formula  symmetry  functional  remark  total magnetic moment per atom [Bohr magnetons per atom]
CoMnO2(BO3)  P21/c  r2SCAN+U  -  0.00
layered LiCrO2  R-3m  r2SCAN+U  -  0.00
GaIn7Fe6O21  P21/m, no. 11  r2SCAN+U  -  0.00
Pd2Rh  P-3m1, no. 164  r²SCAN  the magnetic order is undecided  0.22
Fe2ScP  Fm-3m, no. 225  r²SCAN  -  0.00
Re2Ba3O9  R-3m, no. 166  HSE  -  0.00
MnLiF4  P21/c, no. 14  HSE  -  0.00
Pd2Sc5Sb  I4/mcm, no. 140  GGA-PBEsol  -  0.00